Simulation summary

| compound | symmetry | system | theory | remark | saddle-point energy relative to the unreconstructed defect [eV] |
|---|---|---|---|---|---|
| Al3Li | Pm-3m | Al-Li divacancy | PBEsol | the same calculation in r2SCAN missed its lab check on diffusion in compounds; its lowest form is 2 × Li vacancy plus Li on Al's site | 0.45 |